Computed values

low-density amorphous structure of InGaZnO4 at 5.53 grams per cubic centimetre, O atom (bonded to 1 In, 2 Ga and 1 Zn; 3.63 Å from the defect) at interstitial H (charge +1; as a hydroxyl; nearest metals Ga at 2.3 Å, Zn at 2.6 Å, Zn at 2.7 Å, Ga at 2.9 Å and In at 3.1 Å)
functional: LAK on r2SCAN geometries
remark: such values missed their lab check; a learned potential made the glass
electric quadrupole coupling constant C_Q of the O-17 nucleus: -2.78 MHz